We ran DFT (r2SCAN) on MnFeNi<sub>6</sub> in P4/mmm, no. 123 and found that its V/N is 11.0 Å3/atom.